{"formula": "NbRu3Al2", "sg": "Cmmm", "xc": "HSE06", "lowest Γ-point phonon frequency excluding acoustic modes (imaginary reported as negative) [cm⁻¹]": 135.3}